Simulation summary

MACE-MPA-0 (machine-learned potential) predicts that ScIn2AlO6 in R3 (uniaxial strain ∥ [0001]: -1%) has an average volume per atom of 12 Å^3/atom.

revTPSS gives In5Cl9 in R-3c a computed bandgap energy of 2.8 eV.

GGA-PBEsol gives Zn2SeTe in R3m ((0001)-plane biaxial strain: +2.4%, cell clamped out of plane) a mean distance to the closest neighbouring atom of 2.531 Å, a shortest Te–neighbor distance in the first coordination shell of 2.621 Å and a distance from Te to its farthest first-shell neighbor of 2.653 Å.

PBE+U predicts that TlCrW2O8 in P-3m1 has a net magnetic moment μ of 0.2 μ_B/atom.